Calculated properties

At the r²SCAN level, beta-BaMo2TeO9 shows a net spin moment of 0.0 Bohr magnetons per atom.

According to r²SCAN, Ruddlesden-Popper Sr2NdMn2O7 (remark: 4f moments left out; the magnetic order is undecided) has a net spin moment of 0.6 Bohr magnetons per atom.

According to r²SCAN, low-temperature La2WO6 has a net spin moment of 0.0 Bohr magnetons per atom.

At the r2SCAN+rVV10 level, trigonal Se (P3121) shows a net spin moment of 0.0 Bohr magnetons per atom.

At the r2SCANh level, NiCrTiS4 (Imma) shows a net spin moment of 0.3 Bohr magnetons per atom.

According to r²SCAN, CrOs3 (P6_3/mmc) has a net spin moment of 0.0 Bohr magnetons per atom.

At the r2SCANh level, half-Heusler lithium zinc antimonide shows a net spin moment of 0.0 Bohr magnetons per atom.

At the r²SCAN level, MnPd3Cu4 (Immm) shows a net spin moment of 0.0 Bohr magnetons per atom.